Compound	Space group	Case	Theory	Remark	Computed VBM–CBM gap [eV]	experimental value
Pb2Sn2MgCdSe6	C2	-	rev-vdW-DF2	-	0.21	-
CuNiO2	C2/m	-	HSE12s	doubtful	3.84	CuNiO2 (phase not stated): band gap = 2.4 eV (sol-gel film on p-Si)
CdHg2Se2Te	Cmc2_1	-	HISS	-	0.76	-
Hf3Ti2C2N3	Imm2	(010) surface, 6.7 Å thick film	DFT-LDA	-	0.00	-
ZnHg4Se2Te3	Cm	-	HSE06 hybrid DFT	-	0.00	-
Mn2Zn5	C2/c	(001) surface, 10.2 Å thick film	r²SCAN+rVV10	not the ground state	0.00	-
AuGaS2	Cc	(010) surface, 12.6 Å thick film	HISS	-	2.97	-
Pd4AuZn5	P4/mmm	-	MS-B86bl	-	0.00	-